Task: estimate the HSE06 at r2SCAN's lattice result for Sc substituting for Mg adjacent to B substituting for Mg in magnesium monoxide (defect charge +2, Cs point symmetry).
Answer: mean distance from B to 3 O neighbours (for the defect's B) 1.401 Å